Calculated properties

Crystal & Symmetry & Case & Method & Remark & Result \\
\hline
InSn$_2$ & I4/mmm & - & MACE-MPA-0 (machine-learned potential) & doubtful: it relaxed to a cell whose proportions differ from the given one's by over 8% & second-order elastic constant C$_{44}$ 11.44 GPa; VRH Poisson's ratio 0.430; polycrystalline P-wave velocity 2.574 km s⁻¹; shear sound speed (polycrystalline) 0.903 km s⁻¹; θ$_D$ from elastic constants 101.1 K \\
TlCuSe & P63/mmc & - & PET-OMAD-S (machine-learned potential) & - & second-order elastic constant C$_{44}$ 15.13 GPa; VRH Poisson's ratio 0.352; polycrystalline P-wave velocity 2.849 km s⁻¹; shear sound speed (polycrystalline) 1.361 km s⁻¹; θ$_D$ from elastic constants 160.7 K \\
La3RhZn3Sn2 & P-62m & - & PET-MAD-S 1.6 (machine-learned potential) & - & second-order elastic constant C$_{44}$ 47.79 GPa; VRH Poisson's ratio 0.265; polycrystalline P-wave velocity 3.652 km s⁻¹; shear sound speed (polycrystalline) 2.067 km s⁻¹; θ$_D$ from elastic constants 236.5 K \\
Cd$_2$Zn$_5$Se$_7$ & R3m & - & Stillinger-Weber (force field) & - & second-order elastic constant C$_{44}$ 24.19 GPa; VRH Poisson's ratio 0.296; polycrystalline P-wave velocity 4.325 km s⁻¹; shear sound speed (polycrystalline) 2.330 km s⁻¹; θ$_D$ from elastic constants 268.1 K \\
AgIn$_4$AlSe$_8$ & P-42m & - & MACE-MPA-0+D3(BJ) (machine-learned potential) & - & second-order elastic constant C$_{44}$ 20.29 GPa; VRH Poisson's ratio 0.312; polycrystalline P-wave velocity 3.200 km s⁻¹; shear sound speed (polycrystalline) 1.674 km s⁻¹; θ$_D$ from elastic constants 184.5 K \\
Eu$_4$MgIn$_3$ & R-3m & lattice fixed to that of Ca$_4$MgIn$_3$ & PET-OMat-S (machine-learned potential) & - & second-order elastic constant C$_{44}$ 15.58 GPa; VRH Poisson's ratio 0.313; polycrystalline P-wave velocity 3.006 km s⁻¹; shear sound speed (polycrystalline) 1.570 km s⁻¹; θ$_D$ from elastic constants 170.0 K \\
Ta$_2$W$_3$Nb$_2$ & R-3m & - & PET-OMat-S (machine-learned potential) & - & second-order elastic constant C$_{44}$ 59.70 GPa; VRH Poisson's ratio 0.384; polycrystalline P-wave velocity 4.440 km s⁻¹; shear sound speed (polycrystalline) 1.929 km s⁻¹; θ$_D$ from elastic constants 251.1 K \\
Ni$_3$Ag$_2$Cu$_2$ & I4mm & - & EAM (force field) & - & second-order elastic constant C$_{44}$ 54.13 GPa; VRH Poisson's ratio 0.367; polycrystalline P-wave velocity 4.108 km s⁻¹; shear sound speed (polycrystalline) 1.880 km s⁻¹; θ$_D$ from elastic constants 265.7 K \\
Ti4Au3 & I4/mmm & - & MACE-MPA-0 (machine-learned potential) & - & second-order elastic constant C$_{44}$ 96.70 GPa; VRH Poisson's ratio 0.323; polycrystalline P-wave velocity 4.521 km s⁻¹; shear sound speed (polycrystalline) 2.313 km s⁻¹; θ$_D$ from elastic constants 300.3 K \\
TaPdCuIn & F-43m & - & PBEsol & - & second-order elastic constant C$_{44}$ 88.99 GPa; VRH Poisson's ratio 0.398 \\
MnPtCoAl & F-43m & - & HSE06 & - & second-order elastic constant C$_{44}$ 113.2 GPa; maximum local spin moment 3.971 Bohr magnetons; VRH Poisson's ratio 0.276; polycrystalline P-wave velocity 5.026 km s⁻¹; shear sound speed (polycrystalline) 2.795 km s⁻¹; θ$_D$ from elastic constants 388.0 K \\
CaCu$_6$Ge$_2$ & P4/mmm & - & PET-OMAD-S (machine-learned potential) & - & second-order elastic constant C$_{44}$ 54.01 GPa; VRH Poisson's ratio 0.334; polycrystalline P-wave velocity 4.520 km s⁻¹; shear sound speed (polycrystalline) 2.258 km s⁻¹; θ$_D$ from elastic constants 309.5 K \\
CaZn$_7$O$_8$ & P3m1 & - & MACE-MPA-0+D3(BJ) (machine-learned potential) & - & second-order elastic constant C$_{44}$ 28.96 GPa; VRH Poisson's ratio 0.386; polycrystalline P-wave velocity 5.694 km s⁻¹; shear sound speed (polycrystalline) 2.458 km s⁻¹; θ$_D$ from elastic constants 354.2 K \\
CuZrN2 & P3m1 & - & PET-MAD-S 1.6 (machine-learned potential) & - & second-order elastic constant C$_{44}$ 36.68 GPa; VRH Poisson's ratio 0.346; polycrystalline P-wave velocity 6.803 km s⁻¹; shear sound speed (polycrystalline) 3.302 km s⁻¹; θ$_D$ from elastic constants 485.3 K \\
V4PbC2As & P-6m2 & on the lattice of V4GaC2As & PET-OMat-S (machine-learned potential) & - & second-order elastic constant C$_{44}$ 127.3 GPa; VRH Poisson's ratio 0.289; polycrystalline P-wave velocity 6.664 km s⁻¹; shear sound speed (polycrystalline) 3.631 km s⁻¹; θ$_D$ from elastic constants 526.2 K \\
LiBa4TaNb2O12 & I4/mmm & - & MACE-MPA-0 (machine-learned potential) & - & second-order elastic constant C$_{44}$ 76.74 GPa; VRH Poisson's ratio 0.245; polycrystalline P-wave velocity 5.726 km s⁻¹; shear sound speed (polycrystalline) 3.328 km s⁻¹; θ$_D$ from elastic constants 450.9 K \\
YMn2Ga2 & I4/mmm, no. 139 & - & MACE-MPA-0 (machine-learned potential) & not the ground state & second-order elastic constant C$_{44}$ 53.28 GPa; VRH Poisson's ratio 0.322 \\
Mn$_3$Fe$_3$PtCo & P4mm & - & PET-OMat-S (machine-learned potential) & - & second-order elastic constant C$_{44}$ 115.1 GPa; VRH Poisson's ratio 0.190; polycrystalline P-wave velocity 4.431 km s⁻¹; shear sound speed (polycrystalline) 2.742 km s⁻¹; θ$_D$ from elastic constants 394.4 K \\
Hf$_4$MoSi$_3$ & I4/mcm & - & SevenNet-l3i5 (machine-learned potential) & - & second-order elastic constant C$_{44}$ 41.03 GPa; VRH Poisson's ratio 0.337; polycrystalline P-wave velocity 4.564 km s⁻¹; shear sound speed (polycrystalline) 2.263 km s⁻¹; θ$_D$ from elastic constants 291.3 K \\
Ca$_2$Sc$_3$GaB$_4$O$_{14}$ & R3 & - & SevenNet-0 (machine-learned potential) & - & second-order elastic constant C$_{44}$ 11.14 GPa; VRH Poisson's ratio 0.381; polycrystalline P-wave velocity 6.657 km s⁻¹; shear sound speed (polycrystalline) 2.922 km s⁻¹; θ$_D$ from elastic constants 395.2 K \\
CrRh$_6$Ag & P4/mmm & - & SevenNet-l3i5 (machine-learned potential) & - & second-order elastic constant C$_{44}$ 96.24 GPa; VRH Poisson's ratio 0.374; polycrystalline P-wave velocity 5.643 km s⁻¹; shear sound speed (polycrystalline) 2.527 km s⁻¹; θ$_D$ from elastic constants 348.1 K \\
MoTlF$_6$ & R-3 & - & PBEsol & - & second-order elastic constant C$_{44}$ 2.12 GPa; maximum local spin moment 0.596 Bohr magnetons \\
Ca$_4$HgPb$_2$ & R-3m & - & N12 & - & second-order elastic constant C$_{44}$ 16.81 GPa; VRH Poisson's ratio 0.239; polycrystalline P-wave velocity 3.127 km s⁻¹; shear sound speed (polycrystalline) 1.832 km s⁻¹; θ$_D$ from elastic constants 191.1 K \\
SrPdPb$_3$ & I4mm & - & r2SCAN & - & second-order elastic constant C$_{44}$ 4.60 GPa; VRH Poisson's ratio 0.453 \\
MgTi3Fe4 & R-3m & - & SevenNet-0 (machine-learned potential) & - & second-order elastic constant C$_{44}$ 46.76 GPa; VRH Poisson's ratio 0.395; polycrystalline P-wave velocity 5.625 km s⁻¹; shear sound speed (polycrystalline) 2.348 km s⁻¹; θ$_D$ from elastic constants 334.7 K \\
CrPtGa & P3m1 & - & r2SCAN & doubtful: the cell is unstable against strain in DFT & second-order elastic constant C$_{44}$ 19.57 GPa; VRH Poisson's ratio 0.396; polycrystalline P-wave velocity 4.079 km s⁻¹; shear sound speed (polycrystalline) 1.691 km s⁻¹; θ$_D$ from elastic constants 230.9 K \\
Co$_4$PdNi & P-6m2 & - & MACE-MPA-0 (machine-learned potential) & - & second-order elastic constant C$_{44}$ 73.77 GPa; VRH Poisson's ratio 0.299; polycrystalline P-wave velocity 5.726 km s⁻¹; shear sound speed (polycrystalline) 3.064 km s⁻¹; θ$_D$ from elastic constants 447.9 K \\
CdAl$_2$SiO$_6$ & R3 & - & MACE-MPA-0 (machine-learned potential) & - & second-order elastic constant C$_{44}$ 68.55 GPa; VRH Poisson's ratio 0.300; polycrystalline P-wave velocity 7.881 km s⁻¹; shear sound speed (polycrystalline) 4.213 km s⁻¹; θ$_D$ from elastic constants 657.1 K \\
Ni$_5$Au$_2$Sn & I4/mmm & - & SevenNet-0 (machine-learned potential) & - & second-order elastic constant C$_{44}$ 51.72 GPa; VRH Poisson's ratio 0.391; polycrystalline P-wave velocity 3.984 km s⁻¹; shear sound speed (polycrystalline) 1.683 km s⁻¹; θ$_D$ from elastic constants 236.5 K \\
ordered Sc$_2$SiTe$_{0.25}$Se$_{0.75}$ & R-3m & - & GAM & - & second-order elastic constant C$_{44}$ 58.09 GPa; VRH Poisson's ratio 0.258; polycrystalline P-wave velocity 5.420 km s⁻¹; shear sound speed (polycrystalline) 3.096 km s⁻¹; θ$_D$ from elastic constants 371.2 K \\
CoAg$_2$Cu$_3$ & P3m1 & - & MACE-MPA-0 (machine-learned potential) & - & second-order elastic constant C$_{44}$ 30.52 GPa; VRH Poisson's ratio 0.348; polycrystalline P-wave velocity 4.251 km s⁻¹; shear sound speed (polycrystalline) 2.054 km s⁻¹; θ$_D$ from elastic constants 284.6 K \\
CoNi$_4$ & I4/mmm & - & SevenNet-l3i5 (machine-learned potential) & - & second-order elastic constant C$_{44}$ 132.8 GPa; VRH Poisson's ratio 0.310; polycrystalline P-wave velocity 6.203 km s⁻¹; shear sound speed (polycrystalline) 3.257 km s⁻¹; θ$_D$ from elastic constants 491.1 K \\